DFT results

According to HSE06 + transition-state theory with r²SCAN prefactors, interstitial H in a-InGaZnO₄ at a reduced density of 5.53 g/cm³ (168-atom supercell, sample 2) (remark: a learned potential made the glass; the activation energy is too high, to judge by measurements) has an effective activation energy of defect diffusion, charge state +1, 100 to 400 °C of 1.36 eV and a log10 of the diffusion pre-exponential factor D0 in cm²/s, charge state +1, 100 to 400 °C of -1.1.
At the DD-PBE0 + transition-state theory with r²SCAN prefactors level, vacant O site in amorphous In–Ga–Zn oxide (In:Ga:Zn = 1:3:2) (168-atom supercell, sample 3) (remark: a learned potential made the glass; not checked against measurements; the highest saddle's energy is only estimated) shows an effective activation energy of defect diffusion, charge state +2, 100 to 400 °C of 1.28 eV and a log10 of the diffusion pre-exponential factor D0 in cm²/s, charge state +2, 100 to 400 °C of -1.5.
At the HSE06 + transition-state theory with r²SCAN prefactors level, an O vacancy in amorphous In-Zn oxide (In:Zn = 1:3) (153-atom sample no. 3) (remark: a learned potential made the glass; not checked against measurements; the highest saddle's energy is only estimated) shows an effective activation energy of defect diffusion, charge state +2, 100 to 400 °C of 1.65 eV and a log10 of the diffusion pre-exponential factor D0 in cm²/s, charge state +2, 100 to 400 °C of -1.3.